DFT results

Q: What does HSE06 hybrid DFT give for Fe5Si (11-20) in P-3m1 (5.9 Å thick film)?
A: The theoretical energy gap is 0.0 eV.

Q: What does r2SCAN meta-GGA give for Ag4Cu (110) in C2/c (8.7 Å thick film)?
A: The theoretical energy gap is 0.0 eV.

Task: estimate the HSE12+SOC result for KNaHg2Br6 (11-20) in R-3 (10.7 Å thick film).
Answer: theoretical energy gap 4.0 eV

Q: What does HISS give for the (110) surface of Mo4Cr in I4/m (4.9 Å film)?
A: The theoretical energy gap is 0.0 eV.

Task: estimate the DFT (PBEsol) result for the (110) surface of PdCu2Al in F-43m (4.2 Å film).
Answer: theoretical energy gap 0.0 eV

Task: estimate the DFT (PBEsol) result for a slab cut parallel to the (10-10) plane of Ta2Nb (≈12-Å-thick layer, film plane {211} in the underlying cubic frame, outermost Ta exchanged for Cr).
Answer: theoretical energy gap 0.0 eV

Q: What does HSE06+D3(BJ) give for Te2P2S in C2/m?
A: The theoretical energy gap is 0.6 eV.

Task: estimate the BEEF-vdW result for Sr6AsP2At3 in C2/m.
Answer: theoretical energy gap 1.7 eV

Task: estimate the HSE06 hybrid DFT result for Rb2Cd2SSe2 (110) in C2/m (4.1 Å thick film).
Answer: theoretical energy gap 3.0 eV

Q: What does HSE06 hybrid DFT give for BaNi2Ge (10-10) in P6_3/mmc (3.6 Å thick film)?
A: The theoretical energy gap is 0.0 eV.

Q: What does DFT-LDA give for ZrTi5 (10-10) in P-62m (13.3 Å thick film)?
A: The theoretical energy gap is 0.0 eV.

Q: What does HSE06 hybrid DFT give for Rb2AuCl in R-3m?
A: The theoretical energy gap is 3.1 eV.